DFT-r2SCAN gives Te on O's site in bixbyite In2O3 in Ia-3 (charge +2) a net Bader charge of one indium atom located 3.3 Å from the center of the defect, for the higher-valued of 2 kinds of site there of 1.93 e, a ⟨q_Bader⟩ over 3 O atoms at 3.3 Å from the defect centre of -1.26 e, a Bader charge on a single O atom at 3.4 Å from the defect centre of -1.27 e, a Bader charge on a single In atom at 3.5 Å from the defect centre of 1.93 e, a Bader charge on a single O atom at 3.6 Å from the defect centre of -1.27 e and a Bader charge on a single O atom at 3.9 Å from the defect centre of -1.25 e.
r2SCAN+rVV10 predicts that single In atom on unsupported 1H-phase WSe2 monolayer with a W vacancy and three of the Se atoms bonded to it also missing, cut from the upper face (adatom binding site reached from the lower side) has a net atomic charge of In from Bader analysis of 0.48 e, a Hirshfeld spin population of In, N↑ − N↓ of 0.04 Bohr magnetons, a net spin moment of 1 Bohr magnetons and a nearest-neighbor In–W distance of 3.30 angstrom.
r2SCAN on r2SCAN+rVV10 geometries predicts that an In atom (bonded to 3 Br) of gaseous indium tribromide (InBr3) (gas phase, single molecule) has a net Bader charge of the indium atom in the ground state of 1.38 e and a QTAIM charge of In in the presence of the core hole, including the hole's charge of 1.66 e.
r2SCAN on r2SCAN+rVV10 geometries gives an In atom (in C2H7InNO; bonded to O and N, and to 2 O of the surface) of the adsorbed product of the step O-In(NMe2)2* + H2O → O-In(NMe2)(OH)* + HNMe2 (earlier: In(NMe2)3 monomer binds at O-H and loses NMe2 as HNMe2) on amorphous InGaZnO4 with 6.9 OH groups/nm² (adsorbed at an areal density of 0.86/nm²) (remark: one small patch, and a learned potential made the glass; the surface is metastable, as it has a lower form; the product may have lower forms) a net Bader charge of the indium atom in the ground state of 1.79 e, a QTAIM charge of In in the presence of the core hole, including the hole's charge of 2.19 e and an adsorbate's uptake of Bader electrons in response to core ionisation (overstates the charge transfer) of 0.34.
r2SCAN+rVV10 gives a single In atom on free-standing graphene with a four-atom hole made by removing one C and the three atoms bonded to it, whose 6 rim atoms each carry one H (as adsorbed) a net atomic charge of In from Bader analysis of 0.62 e, a Hirshfeld spin population of In, N↑ − N↓ of 0.01 Bohr magnetons, a net spin moment of 1 Bohr magnetons and a nearest-neighbor In–C distance of 2.65 angstrom.
r2SCAN on r2SCAN+rVV10 geometries predicts that a surface In atom (bonded to 3 P, and to O of the adsorbate; 0.5 Å below the adsorbate-free surface's top heavy atom) beside intact adsorbed EtOH on pristine InP (110) facet (adsorbed at an areal density of 0.68/nm²) has a net Bader charge of the indium atom in the ground state of 1.01 e and a QTAIM charge of In in the presence of the core hole, including the hole's charge of 1.18 e.
DFT-r2SCAN gives the S(As) defect in CuAu-I ordered In0.5Ga0.5As in P-4m2, No. 115 (In and Ga in alternate (001) planes (the real alloy is mostly random), charge +1, atom: In with 3 As at 2.61 to 2.62 Å and 1 S at 2.66 Å, 2.7 Å from the defect) a net Bader charge on In in the ground state of 0.79 e and a change in In Bader charge relative to the perfect crystal of 0.08 e.
r2SCAN on r2SCAN+rVV10 geometries predicts that an In atom (in CH3In; bonded to C, and to 3 Cu of the surface) of reacted InMe3 (split into CH3In (on Cu) and 2 × CH3 (on Cu)) on bare Cu(111) (coverage 1.14 per nm²) (remark: other products may be lower) has a net Bader charge of the indium atom in the ground state of 0.68 e, a QTAIM charge of In in the presence of the core hole, including the hole's charge of 0.56 e and an adsorbate's uptake of Bader electrons in response to core ionisation (overstates the charge transfer) of 1.10.